With DFT (r2SCAN), we obtain for alpha-PbO2-type SnO2 (Pbcn) a conduction-band effective mass of 0.21 m0. Experimentally, SnO2 (P42/mnm) has an electron mass of 0.3 m_e (density-of-states).

With DFT-LDA, we obtain for Li8Te3S (Pm-3m) an average high-frequency dielectric constant of 4.861, a polarization-averaged long-wavelength refractive index of 2.205 and an extraordinary minus ordinary refractive index of 0.000.

Calculations on the (010) surface of Ge3Se2Te (P21/m) (8.1 Å film) with HISS yield a calculated direct band gap of 1.347 eV.

With hybrid DFT (HSE06), we obtain for the (100) surface of YCoSn (Pnma) (7.2 Å film) (remark: doubtful: it includes the strain energy of another functional's geometry) an E_surf of 1.43 J m-2.